With PBE0-D3(BJ) on r2SCAN+rVV10 geometries, we obtain for the reaction C=C + HCl → C(Cl)-CH of one molecule with one C=C bond in amorphous hydrogenated carbon (a-C:H) containing 36 at.% hydrogen (C96H54 model) (typical C=C site, d = 1.36 Å, attacked C bonded to 3 C, opposite C bonded to 3 C at 117° and 117° to the C=C bond) (remark: the glass is a bond-switching model) a calculated Γ-point band gap of the cell before the molecule is introduced of 3.52 eV and a calculated supercell band gap at Γ in the product state of 3.59 eV.
With r2SCAN+rVV10, we obtain for the reaction Si-O + H2 → Si-H + H-O of one molecule with one Si-O bond in amorphous Al2SiO5 (at one 1.61 Å bond picked for a low product, with the attacked Si bonded to 4 O, and the leaving O to 1 Si and 1 Al at an angle of 113° to the bond) (remark: a learned potential made the glass; the highest of 2 saddles) a calculated supercell bandgap at the Γ point in the transition state of 4.68 eV.
With r2SCAN+rVV10, we obtain for the reaction Sn-O + H2O → Sn-OH + H-O of one molecule with one Sn-O bond in amorphous ZnSnO3 (at one 2.03 Å bond picked as typical, with the attacked Sn bonded to 6 O, and the leaving O to 1 Zn and 2 Sn at angles of 106° and 128° to the bond) (remark: a learned potential made the glass) a calculated Γ-point band gap of the cell before the molecule is introduced of 1.24 eV.
Calculations on the reaction Si-O + NH3 → Si-NH2 + H-O of one molecule with one Si-O bond in a-Y2Si2O7 (scission of one typical 1.64 Å bond, first shell of attacked Si: 4 O, of departing O: 2 Si + 1 Y, O-centered angles involving this bond 101° and 121°) with PBE0-D3(BJ) on r2SCAN+rVV10 geometries (remark: a learned potential made the glass; the highest of 2 saddles) yield a calculated supercell bandgap at the Γ point in the transition state of 6.63 eV.
Calculations on the reaction P=O + H2 → P(H)-OH of one molecule with one P=O bond in phosphorus-doped oxide (PSG) with 1 P per 8 Si (Si32P4O74 cell) (at a single P=O bond (length 1.45 Å) picked for a low-lying product, the P attacked having 4 O bonded and the O of the double bond having 1 P) with PBE0-D3(BJ) on r2SCAN+rVV10 geometries (remark: the glass is a bond-switching model; the highest of 2 saddles; a higher saddle may lie on the way) yield a calculated supercell bandgap at the Γ point in the transition state of 6.73 eV.
Calculations on the reaction Si-O + H2S → Si-SH + H-O of one molecule with one Si-O bond in amorphous Si42C10O64 cell representing H-free SiOC with 9 at.% C (local geometry of one site picked for low-energy transition and final states: 1.67 Å bond from the attacked Si (4 O ligands) to the leaving O (bound to 2 Si, 133° apart)) with PBE0-D3(BJ) on r2SCAN+rVV10 geometries (remark: the glass is a bond-switching model) yield a calculated Γ-point band gap of the cell before the molecule is introduced of 6.71 eV, a calculated supercell band gap at Γ with the unreacted molecule nearby of 5.83 eV, a calculated supercell bandgap at the Γ point in the transition state of 6.71 eV and a calculated supercell band gap at Γ in the product state of 6.03 eV.
Calculations on the reaction As-Se + HCl → As-Cl + H-Se of one molecule with one As-Se bond in a-As2Se3 (one site chosen for a low-lying TS, d(As–Se) = 2.42 Å, ∠As–Se–As = 105°, 3 Se on the attacked As, 2 As on the leaving Se) with PBE0-D3(BJ) on r2SCAN+rVV10 geometries (remark: a learned potential made the glass; the attacked bond doesn't fully break) yield a calculated supercell bandgap at the Γ point in the transition state of 2.38 eV and a calculated supercell band gap at Γ in the product state of 2.40 eV.
With r2SCAN+rVV10, we obtain for the reaction Mg-O + NH3 → Mg-NH2 + H-O of one molecule with one Mg-O bond in a-CaMgSi2O6 (bond length 1.97 Å, site chosen for a low product, attacked atom Mg (4 O), leaving atom O (1 Si, 2 Mg, at 112° and 125° to the bond)) (remark: a learned potential made the glass) a calculated Γ-point band gap of the cell before the molecule is introduced of 4.42 eV and a calculated supercell band gap at Γ with the unreacted molecule nearby of 4.48 eV.